Computed values

According to PBEsol ΔSCF on r²SCAN+rVV10 geometries, an As atom (in a molecule with no bond to the surface; bonded to 3 C) of intact adsorbed AsEt3 on α-cristobalite SiO2(101) with 4.9 single silanols per nm² (coverage 0.61 per nm²) (remark: its lab check passed, but had no case like this; its calibration, in a metal, may not carry over) has an As 3d5/2 binding energy (referenced to the vacuum level of the adsorbate-free surface, calibrated to one measured line) of 47.27 eV.
At the PBEsol ΔSCF on r²SCAN+rVV10 geometries level, a surface As atom (bonded to 2 Ga and In, and to F of the adsorbate; 0.6 Å below the adsorbate-free surface's top heavy atom) beside reacted XeF2 (split into Xe (with no bond to the surface), F (on Ga) and F (on As)) on clean In0.5Ga0.5As(110) (coverage 0.69 per nm²) (remark: its lab check passed, but had no case like this; the alloy is an ordered stand-in; its calibration, in a metal, may not carry over; other products may be lower) shows an As 3d5/2 binding energy (referenced to the vacuum level of the adsorbate-free surface, calibrated to one measured line) of 46.83 eV.
At the HSE06 ΔSCF on r²SCAN+rVV10 geometries level, a surface As atom (bonded to H and 3 Ga; 0.4 Å below the adsorbate-free surface's top heavy atom) beside the adsorbed product of the step H2S → SH* + H* (H2S dissociates at a bond to H) on clean GaAs(110) (coverage 0.74 per nm²) (remark: its lab check passed, but had no case like this; its calibration, in a metal, may not carry over; the product may have lower forms) shows an As 3d5/2 binding energy (referenced to the vacuum level of the adsorbate-free surface, calibrated to one measured line) of 46.35 eV.